formula & system & method & remark & peak absorption cross section at the oxygen K edge (1st peak out of 2) [Mb] & O K-edge absorption cross section at the 2nd of 2 peaks [Mb] \\
\hline
amorphous InGaZnO4 of low density (5.53 g/cm³) & O atom (neighbours Ga at 1.83 Å (which has 4 O), Zn at 1.96 Å (4 O), In at 2.06 Å (5 O)), defect-free, quenched sample 4, 1 eV broadening, energy scale calibrated to ZnO's measured peak & LAK with a full core hole on r2SCAN geometries & not checked against measurements; a learned potential made the glass & 0.97 & 0.56 \\